Simulation summary

optPBE-vdW gives Ga2Al10As3P5Sb4 (Cm) a formation energy of -0.40 eV per atom.
DFT (r2SCAN) predicts that SrPtAl2 (R-3m) has a formation energy of -0.81 eV per atom.
hybrid DFT (HSE06) gives K2Rh2SeS3 (Cm) a formation energy of -0.95 eV per atom.
DFT (r2SCAN) predicts that ordered Sn0.2Ge0.8Se0.4Te0.6 (R3m) has a formation energy of -0.10 eV per atom.
SevenNet-l3i5 (machine-learned potential) predicts that Ca5Ir3S4O8 (Amm2) has a formation energy of -1.48 eV per atom.
MACE-MPA-0 (machine-learned potential) predicts that Ir4Rh3 (I4/mmm) has a formation energy of -0.01 eV per atom.
PBEsol+D3(BJ) predicts that Ag2BiF8Sb (I4/mmm) has a formation energy of -1.84 eV per atom.
DFT (r2SCAN) predicts that Ta16Cu2Au2Al3Ga (I422) has a formation energy of -0.12 eV per atom.
DFT (PBEsol) predicts that Al4CoNi2Pt (P4mm) has a formation energy of -0.72 eV per atom.
PET-OMat-S (machine-learned potential) predicts that Ag2CdS3SiTe (Cm) has a formation energy of -0.37 eV per atom.
r²SCAN+rVV10 gives B6CaV2 (Immm) a formation energy of -0.63 eV per atom.
hybrid DFT (HSE06) predicts that F8Fe2Mn (I-42m) (remark: not the ground state) has a formation energy of -2.68 eV per atom.
DFT (PBEsol) predicts that AgCl7Rb2 (C2/m) has a formation energy of -1.01 eV per atom.
DFT (r2SCAN) predicts that AsBiK2Rb4 (P3m1) has a formation energy of -0.44 eV per atom.
r²SCAN+D3(BJ)-ATM+SOC gives Ti6WIr5 (Cmmm) a formation energy of -0.83 eV per atom.
DFT (r2SCAN) predicts that Al3Ni2Ru (P4/mmm) has a formation energy of -0.71 eV per atom.
WC predicts that Ti4BiN2S (P-6m2) (remark: doubtful: it includes the strain energy of another functional's geometry) has a formation energy of -1.52 eV per atom.
DFT (LDA) predicts that ordered Sc0.75In0.25N (I4/mmm) (remark: doubtful: it includes the strain energy of another functional's geometry) has a formation energy of -1.70 eV per atom.
BEEF-vdW gives ordered In0.5Ga0.5BAs2 (P1) (remark: doubtful: it includes the strain energy of another functional's geometry) a formation energy of 0.08 eV per atom.
DFT (PBEsol) gives ordered LaCuAl2.5Ga0.5 (Amm2) a formation energy of -0.52 eV per atom.
DFT (r2SCAN) predicts that Zn4Cd2SnO8 (I4/mmm) has a formation energy of -1.43 eV per atom.
DFT (PBEsol) gives Na3Li2RuO4 (C2) a formation energy of -1.36 eV per atom.
DFT (r2SCAN) gives GeNi2S4 (Fd-3m) a formation energy of -0.34 eV per atom.
DFT (PBEsol) gives CoPd3Si4Zr2 (C222) a formation energy of -0.85 eV per atom.